Computed values

Compound, Symmetry, System, Method, Result
ScTc3C, Pm-3m, "wavelength: 450, thickness: 10", PBEsol, chroma C* 10; share of sunlight that a flat surface absorbs 42 %; transmittance of daylight through a film 10 nm thick 22 %; width of the hyperbolic range of photon energy 0.00 eV; contrast of the reflectance between polarisations at 450 nm 0 points
GaMoRuV, F-43m, "wavelength: 633, thickness: 10", PBEsol, chroma C* 11; share of sunlight that a flat surface absorbs 38 %; transmittance of daylight through a film 10 nm thick 11 %; width of the hyperbolic range of photon energy 0.00 eV; contrast of the reflectance between polarisations at 633 nm 0 points; mean absorption of a small sphere in water from 400 to 700 nm 6.6 μm² per μm³
AuPd2Y, P4/mmm, "wavelength: 633, thickness: 10", r²SCAN, chroma C* 4; share of sunlight that a flat surface absorbs 45 %; transmittance of daylight through a film 10 nm thick 22 %; width of the hyperbolic range of photon energy 0.00 eV; contrast of the reflectance between polarisations at 633 nm 1 points
AlB2Co2, Cmmm, "wavelength: 450, thickness: 10", PBEsol, chroma C* 4; share of sunlight that a flat surface absorbs 50 %; transmittance of daylight through a film 10 nm thick 39 %; width of the hyperbolic range of photon energy 0.00 eV; contrast of the reflectance between polarisations at 450 nm 2 points